Simulation summary

Cd₃ZnSSe₃ (space group Amm2), Cu-on-Zn substitution, 1 in 4 by r2SCAN meta-GGA → energy of substitution 1.9 eV